Calculated properties

- NbRhAl2, thin film exposing the (110) face, ~8 Å thick, indexed on the ordered crystal's axes: vdW-DF3-opt1 electron work function 4.54 eV
- Cs2RbFeF6 (No. 225): HSE net magnetic moment μ 0.50 μB/atom
- Fr2AgInCl6 (No. 225), chlorine-site bromine, sublattice concentration 1/24: r²SCAN substitution energy E_sub 0.37 eV
- CoPt3(111) surface (No. 221), 11.1 Å thick film: HSE net magnetic moment μ 0.81 μB/atom
- cubic perovskite CsMnCl3: r2SCAN+rVV10 calculated largest energy gap near the Fermi level 3.863 eV, calculated occupied-unoccupied gap 3.863 eV
- Ba2CuAuO4 (No. 123): r²SCAN volume 16.8 Å3/atom
- ilmenite-type SnTiO3, 2D form, 2 monolayers: GW (G0W0@PBEsol) calculated minimum vertical band gap 3.817 eV
- Y2IrNi3Ga4 (No. 21), nickel-site copper (4-fold site), sublattice concentration 1/9: GGA-PBEsol cell parameter a 5.609 Å, cell length b 5.617 Å, length of lattice vector c 10.23 Å, mean dopant–neighbour distance over the 4 closest atoms 2.488 Å, change in average atomic volume 0.253 %
- Mg5Pd6Sn (P2/m), (001) surface, 19.9 Å film: r²SCAN near-Fermi-level density of states (DOS, window half-width ≈ 0.2 eV) 0.397 states/eV per atom
- CdZn2Te3 (C2221), neutral Zn vacancy (site 2 of 2), 24-atom cell, from the pure elements: r2SCAN+rVV10 energy of formation 2.63 eV
- Mg3CdSn2O8 (No. 6): HSE calculated E_g 3.96 eV
- BeHgS2 (Pmn21), (010) surface, 15.3 Å film: HSE IP 5.96 eV